At the DFT (r2SCAN) level, the Ca-Ni-In compound Ca₂Ni₂In (space group No. 65) shows a plasma frequency of 4.46 eV, a rms Fermi velocity of 5.02 ×10⁵ m/s, a resistivity times mean free path of 13.8 ×10⁻¹⁶ Ω m², a lowest plasma frequency of 4.38 eV, a highest plasma frequency of 4.53 eV and a resistivity times mean free path along best axis of 12.3 ×10⁻¹⁶ Ω m².
According to DFT (r2SCAN), the Ag-Al compound AgAl (space group No. 59) has a plasma frequency of 6.05 eV, a rms Fermi velocity of 10.1 ×10⁵ m/s, a resistivity times mean free path of 14.4 ×10⁻¹⁶ Ω m², a lowest plasma frequency of 5.49 eV, a highest plasma frequency of 6.38 eV and a resistivity times mean free path along best axis of 13.2 ×10⁻¹⁶ Ω m².
At the DFT (r2SCAN) level, the strontium cerium iridium oxide Sr₂CeIrO₆ (space group No. 14) shows a plasma frequency of 0.41 eV, a rms Fermi velocity of 0.84 ×10⁵ m/s, a resistivity times mean free path of 286 ×10⁻¹⁶ Ω m², a lowest plasma frequency of 0.35 eV, a highest plasma frequency of 0.46 eV and a resistivity times mean free path along best axis of 258 ×10⁻¹⁶ Ω m².
At the DFT (r2SCAN) level, the neodymium rhodium silicide NdRhSi₃ (space group No. 107) shows a plasma frequency of 4.29 eV, a rms Fermi velocity of 6.16 ×10⁵ m/s, a resistivity times mean free path of 17.7 ×10⁻¹⁶ Ω m², a lowest plasma frequency of 3.82 eV, a highest plasma frequency of 4.51 eV and a resistivity times mean free path along best axis of 16.6 ×10⁻¹⁶ Ω m².
At the DFT (r2SCAN) level, RhPt3Ga2 (space group Pmc21) shows a plasma frequency of 3.29 eV, a rms Fermi velocity of 3.86 ×10⁵ m/s, a resistivity times mean free path of 19.2 ×10⁻¹⁶ Ω m², a lowest plasma frequency of 2.81 eV, a highest plasma frequency of 4.05 eV and a resistivity times mean free path along best axis of 13.6 ×10⁻¹⁶ Ω m².
At the DFT (r2SCAN) level, one-dimensional long-period superstructure PdCu₃ (space group No. 123) shows a plasma frequency of 5.73 eV, a rms Fermi velocity of 7.72 ×10⁵ m/s, a resistivity times mean free path of 12.5 ×10⁻¹⁶ Ω m², a lowest plasma frequency of 5.54 eV, a highest plasma frequency of 5.83 eV and a resistivity times mean free path along best axis of 11.8 ×10⁻¹⁶ Ω m².
According to DFT (r2SCAN), KPtNpS3 (space group Cmcm) has a plasma frequency of 1.43 eV, a rms Fermi velocity of 2.53 ×10⁵ m/s, a resistivity times mean free path of 67.2 ×10⁻¹⁶ Ω m², a lowest plasma frequency of 0.02 eV, a highest plasma frequency of 2.36 eV and a resistivity times mean free path along best axis of 25.3 ×10⁻¹⁶ Ω m².
According to DFT (r2SCAN), the Zr-Nb compound ZrNb (space group No. 59) has a plasma frequency of 4.51 eV, a rms Fermi velocity of 3.47 ×10⁵ m/s, a resistivity times mean free path of 9.23 ×10⁻¹⁶ Ω m², a lowest plasma frequency of 3.59 eV, a highest plasma frequency of 5.40 eV and a resistivity times mean free path along best axis of 6.39 ×10⁻¹⁶ Ω m².
According to DFT (r2SCAN), the calcium manganese zirconium nitride CaMnZr₂N₄ (space group No. 63) has a plasma frequency of 1.02 eV, a rms Fermi velocity of 2.03 ×10⁵ m/s, a resistivity times mean free path of 106 ×10⁻¹⁶ Ω m², a lowest plasma frequency of 0.73 eV, a highest plasma frequency of 1.35 eV and a resistivity times mean free path along best axis of 72.9 ×10⁻¹⁶ Ω m².
At the DFT (r2SCAN) level, the niobium manganese iron germanide NbMnFeGe (space group No. 216) shows a plasma frequency of 2.60 eV, a rms Fermi velocity of 3.14 ×10⁵ m/s and a resistivity times mean free path of 24.0 ×10⁻¹⁶ Ω m².
At the DFT (r2SCAN) level, Sc2Cu2Ge3 (space group Cmcm) shows a plasma frequency of 2.70 eV, a rms Fermi velocity of 4.20 ×10⁵ m/s, a resistivity times mean free path of 30.6 ×10⁻¹⁶ Ω m², a lowest plasma frequency of 1.61 eV, a highest plasma frequency of 3.25 eV and a resistivity times mean free path along best axis of 21.6 ×10⁻¹⁶ Ω m².
According to DFT (r2SCAN), CaAu2ZnGa (space group I-4m2) has a plasma frequency of 6.22 eV, a rms Fermi velocity of 8.25 ×10⁵ m/s, a resistivity times mean free path of 11.0 ×10⁻¹⁶ Ω m², a lowest plasma frequency of 5.42 eV, a highest plasma frequency of 6.58 eV and a resistivity times mean free path along best axis of 9.62 ×10⁻¹⁶ Ω m².
According to DFT (r2SCAN), the palladium silicide Pd₄Si (space group No. 125) has a plasma frequency of 5.08 eV, a rms Fermi velocity of 5.97 ×10⁵ m/s, a resistivity times mean free path of 11.9 ×10⁻¹⁶ Ω m², a lowest plasma frequency of 5.01 eV, a highest plasma frequency of 5.23 eV and a resistivity times mean free path along best axis of 10.9 ×10⁻¹⁶ Ω m².
According to r²SCAN+rVV10, the rubidium telluride RbTe₆ (space group No. 15) has a plasma frequency of 4.09 eV, a rms Fermi velocity of 13.1 ×10⁵ m/s, a resistivity times mean free path of 38.7 ×10⁻¹⁶ Ω m², a lowest plasma frequency of 0.20 eV, a highest plasma frequency of 7.06 eV and a resistivity times mean free path along best axis of 13.0 ×10⁻¹⁶ Ω m².
At the DFT (r2SCAN) level, the Sc-Zr-Fe-Cu compound ScZrFeCu (space group No. 216) shows a plasma frequency of 4.83 eV, a rms Fermi velocity of 4.11 ×10⁵ m/s, a resistivity times mean free path of 9.21 ×10⁻¹⁶ Ω m² and a spin polarisation of current of 26 %.
At the DFT (r2SCAN) level, the Ba-La-In compound Ba₂LaIn₃ (space group No. 65) shows a plasma frequency of 2.18 eV, a rms Fermi velocity of 3.76 ×10⁵ m/s, a resistivity times mean free path of 43.5 ×10⁻¹⁶ Ω m², a lowest plasma frequency of 1.63 eV, a highest plasma frequency of 2.66 eV and a resistivity times mean free path along best axis of 29.6 ×10⁻¹⁶ Ω m².